Task: estimate the hybrid DFT (HSE06) result for Pt3Sb2 in P-3m1.
Answer: calculated band gap with SOC 0.00 eV

Q: What does DFT (r2SCAN) give for Al5MnHf in P4/mmm?
A: The real part of the relative permittivity at 633 nm is -2.2 and the imaginary part of the dielectric constant at a wavelength of 633 nm is 24.

Q: What does r²SCAN+rVV10 give for RaLaCuTe3 in Cmcm?
A: The energy above hull (E_hull) is 0.0 meV per atom, the cohesive energy (E_coh) is 4.42 eV atom⁻¹, the mass per unit volume is 6.58 g cm⁻³ and the ΔEf with SOC is -1.488 eV atom⁻¹.

Q: What does r²SCAN+U give for CaMnP2O8 in C2/m?
A: The splitting between the top valence band and the next same-spin band is 0.16 eV.

Task: estimate the hybrid DFT (HSE06) result for CePN3 in Cmcm.
Answer: calculated smallest direct gap 2.49 eV and calculated band gap with SOC 2.40 eV

Task: estimate the r²SCAN+rVV10 result for C14H18BrClN2 in P-1.
Answer: ⟨V_Bader⟩(C) 9.7 Å3, ⟨V_Bader⟩(H) 6.0 Å3, ⟨V_Bader⟩(N) 10.8 Å3, ⟨V_Bader⟩(Br) 33.9 Å3 and ⟨V_Bader⟩(Cl) 36.9 Å3

Q: What does DFT (r2SCAN) give for Ag3Pt in R-3m?
A: The imaginary part of the dielectric constant due to interband transitions at 0.5 eV is 62, the imaginary part of the dielectric constant due to interband transitions at 0.75 eV is 40, the imaginary part of the dielectric constant due to interband transitions at 1 eV is 33, the imaginary part of the dielectric constant due to interband transitions at 1.25 eV is 17, the imaginary part of the dielectric constant due to interband transitions at 1.5 eV is 12 and the imaginary part of the dielectric constant due to interband transitions at 2 eV is 8.1.

Task: estimate the DFT (r2SCAN) result for Cu3LiK4F12 in Im-3m.
Answer: me* 0.43 m_e

Q: What does DFT (r2SCAN) give for VLaOS2 in C2/m?
A: The O quadrupolar coupling constant CQ (absolute value) is 1.32 MHz and the highest ν_NQR(O) is 0.377 MHz.

Task: estimate the hybrid DFT (HSE06) result for LiNaGe2Br6 in C2/c.
Answer: calculated smallest direct gap 3.96 eV and calculated band gap with SOC 3.90 eV

Q: What does r²SCAN+rVV10 give for Tl2BrF3 in C2/m?
A: The mh at 3° to [001] is 2.0 m_e, the effective hole mass parallel to b is 2.5 m_e and the mh* (3° from a*) is 47 m_e.

Task: estimate the DFT (r2SCAN) result for PrSeF in P4/nmm.
Answer: main component Vzz of the EFG tensor at Se -4.52 ×10²¹ V/m², asymmetry parameter of the electric field gradient at Se 0.00, main component Vzz of the EFG tensor at F 0.40 ×10²¹ V/m² and asymmetry parameter of the electric field gradient at F 0.00

Task: estimate the DFT (r2SCAN) result for Sc2Ni3Rh in R-3m.
Answer: absorption cross section per particle volume (C_abs/V) for a small sphere immersed in water, 400 to 700 nm 15 μm²/μm³ and absorption cross section per particle volume (C_abs/V) for a small sphere immersed in water, 700 to 1350 nm 4.0 μm²/μm³

Q: What does DFT (r2SCAN) give for K2NaN3H6 in P42/m?
A: The Bader partial charge averaged over K sites is 0.82 e, the Bader partial charge averaged over Na sites is 0.85 e, the Bader partial charge averaged over N sites is -1.37 e and the Bader partial charge averaged over H sites is 0.27 e.

Task: estimate the DFT (r2SCAN) result for InPt6Pd5 in Immm.
Answer: average interband contribution to Im(ε) in the 800–2500 nm range 58

Task: estimate the DFT (r2SCAN) result for ZnAu3 (R2).
Answer: elastic modulus c11 189 GPa, elastic modulus c12 131 GPa, elastic modulus c13 130 GPa, elastic modulus c22 183 GPa, elastic modulus c23 113 GPa and elastic modulus c33 186 GPa